Task: estimate the r2SCAN+rVV10 result for Ce-doped tetragonal Hf$_{0.5}$Zr$_{0.5}$O$_2$ (P42/nmc) with 6.25% of the cation sites substituted (in-plane lattice fixed to the polar phase's (111) plane at +2% biaxial strain, most stable orientation of this phase, one Hf$_{15}$Zr$_{15}$Ce$_2$O$_{64}$ special quasirandom structure) (remark: the tetragonal cell is distorted, and is tetragonal only on average).
Answer: Bader charge of Ce (average) 2.42 e, Bader charge of Hf (average) 2.73 e, Bader charge of Zr (average) 2.69 e and Bader charge of O (average) -1.35 e

Task: estimate the r2SCAN+rVV10 result for Pbcn-phase HfO$_2$ with Ce substituting 6.25% of the cations (in-plane lattice fixed to the polar phase's (001) plane at -1% biaxial strain, most stable orientation of this phase, one Hf$_{30}$Ce$_2$O$_{64}$ special quasirandom structure).
Answer: Bader charge of Ce (average) 2.44 e, Bader charge of Hf (average) 2.74 e and Bader charge of O (average) -1.36 e